- Nb2Co [I4/mcm]: r2SCAN a 6.078 angstrom, c lattice constant 5.000 angstrom, mass density 8.800 g/cm3, average nearest-neighbour interatomic distance 2.569 angstrom, minimum nearest-neighbour distance 2.500 angstrom
- MgCuIn4 [I4/mcm]: r2SCAN a 6.918 angstrom, c lattice constant 11.12 angstrom
- Ta3Fe [Pm-3n]: r2SCAN a 5.048 angstrom
- HfSe3 [P21/m], niobium substitutional on selenium (site 1 of 3), 1 in 24: r²SCAN+D3(BJ) a 5.312 angstrom, b-axis length 3.699 angstrom, c lattice constant 9.318 angstrom, mean dopant–nearest-neighbour distance 2.576 angstrom, relative change in mean atomic volume -3.056 %
- Fr2NaInBr6 [Fm-3m]: r2SCAN a 11.22 angstrom
- AlB2-type YSi2, antimony substitutional on yttrium, 1 in 8: r2SCAN a 4.095 angstrom, c lattice constant 3.994 angstrom, average nearest-neighbor distance at the 12-coordinate dopant site 3.099 angstrom, relative change in mean atomic volume 0.947 %
- Ba2Ag2AsSb [P-6m2], tellurium substitutional on arsenic, 1 in 4: r2SCAN a 4.791 angstrom, c lattice constant 9.209 angstrom, average nearest-neighbor distance at the 3-coordinate dopant site 3.000 angstrom, relative change in mean atomic volume 2.153 %
- MgAl2O4 [I41/amd], tellurium substitutional on aluminum, 1 in 8: HSE06 a 5.814 angstrom, c lattice constant 8.323 angstrom, average nearest-neighbor distance at the 6-coordinate dopant site 2.250 angstrom, relative change in mean atomic volume 6.616 %
- Sr2LaF8 [Immm]: r2SCAN a 4.071 angstrom, b-axis length 6.144 angstrom, c lattice constant 12.15 angstrom, mass density 5.093 g/cm3, average nearest-neighbour interatomic distance 2.443 angstrom, minimum nearest-neighbour distance 2.244 angstrom
- Hf3WAl8 [R3m], lead substitutional on aluminum (site 2 of 4), 1 in 32: r2SCAN a 5.190 angstrom, c lattice constant 25.65 angstrom, average nearest-neighbor distance at the 6-coordinate dopant site 2.734 angstrom, relative change in mean atomic volume 1.364 %
- chalcopyrite AgAlS2 [I-42d], Hg substituting for Ag, 1 in 8: r2SCAN a 5.791 angstrom, c lattice constant 10.30 angstrom, average nearest-neighbor distance at the 4-coordinate dopant site 2.742 angstrom, relative change in mean atomic volume 1.652 %
- YMn8Fe4 [I4/mmm]: r2SCAN (remark: doubtful: the cell may not be fully relaxed) a 8.813 angstrom, c lattice constant 4.760 angstrom